Computed values

According to HISS, Ca₂Pd₉Bi (#123) has a density of states within about 0.4 eV of the Fermi level of 0.279 states/eV per atom.
At the MS-PBEl level, a neutral Ca vacancy (site 1 of 2) in Ca3Hf2ZrAs6 (C2/m) (36-atom cell) shows a density of states within about 0.4 eV of the Fermi level of 0.220 states/eV per atom.
At the PBEsol level, a neutral Ni-site vacancy (V(Ni)) in MgYNiCu (#216) (32-atom host supercell) shows a density of states within about 0.4 eV of the Fermi level of 0.661 states/eV per atom.
At the PBEsol level, a neutral Co-site vacancy (V(Co)) in FeCoPtNi (#119) (32-atom host supercell) shows a density of states within about 0.4 eV of the Fermi level of 0.998 states/eV per atom, a spin polarisation near the Fermi level of -41.24 %, a net spin moment of the cell of 42.55 μB and a largest spin moment on one atom of 2.931 μB.
At the N12 level, neutral antisite Pd on the Au sublattice (Pd(Au)) in Pd₅AuIn₄ (#123) (40-atom host supercell) shows a density of states within about 0.4 eV of the Fermi level of 0.346 states/eV per atom.
At the HSE12s level, a W dopant on a Ta site (W(Ta)) in K₃ScTa₂O₉ (#164) (25% W doping) shows a density of states within about 0.4 eV of the Fermi level of 0.405 states/eV per atom.
At the r2SCAN level, a Co dopant on a Fe site (Co(Fe)) (4-fold site) in Fe₃B₂ (#127) (1-in-24 replacement) shows a density of states within about 0.4 eV of the Fermi level of 0.409 states/eV per atom, a spin polarisation near the Fermi level of -29.81 %, a net spin moment of the cell of 56.26 μB and a largest spin moment on one atom of 2.734 μB.
According to r²SCAN+rVV10, an Au dopant on an Ag site (Au(Ag)) in Ca₄MgAg (#123) (1-in-4 replacement) has a density of states within about 0.4 eV of the Fermi level of 0.835 states/eV per atom.
According to rev-vdW-DF2, a Cu dopant on a Rh site (Cu(Rh)) in CaRhGe₂ (#12) (1-in-8 replacement) has a density of states within about 0.4 eV of the Fermi level of 0.471 states/eV per atom.
At the HISS level, TiMo₃S₄Se₄ (#156) (remark: doubtful: the average over energy may be far from the value at the Fermi level itself, and can even change the other way) shows a density of states within about 0.4 eV of the Fermi level of 0.023 states/eV per atom.
At the PBEsol level, neutral antisite Ca on the Pd sublattice (Ca(Pd)) in Ca₂RhPdN (#123) (40-atom host supercell) (remark: doubtful: the average over energy may be far from the value at the Fermi level itself, and can even change the other way) shows a density of states within about 0.4 eV of the Fermi level of 0.422 states/eV per atom.
At the HSE06 level, Mo₂SnSe₆ (#8) shows a density of states within about 0.4 eV of the Fermi level of 0.182 states/eV per atom.
At the r2SCAN level, D03 Fe₃Ga (remark: doubtful: the average over energy may be far from the value at the Fermi level itself, and can even change the other way) shows a density of states within about 0.4 eV of the Fermi level of 0.747 states/eV per atom.
According to rev-vdW-DF2, a neutral Pt-site vacancy (V(Pt)) (12-fold site) in Pt₅SnP (#123) (28-atom host supercell) has a density of states within about 0.4 eV of the Fermi level of 0.344 states/eV per atom.
According to HSE06, a neutral Mg-site vacancy (V(Mg)) (next to 10 Ga and 2 Mg) in Mg₃Ga₁₃ (#38) (32-atom host supercell) (remark: doubtful) has a density of states within about 0.4 eV of the Fermi level of 0.365 states/eV per atom.
According to r²SCAN+rVV10, a neutral Ti vacancy (site 1 of 6) in Ti6Cr2C3N5 (P1) (32-atom cell) has a density of states within about 0.4 eV of the Fermi level of 0.227 states/eV per atom, a spin polarisation near the Fermi level of 14.86 %, a net spin moment of the cell of 10.24 μB and a largest spin moment on one atom of 2.335 μB.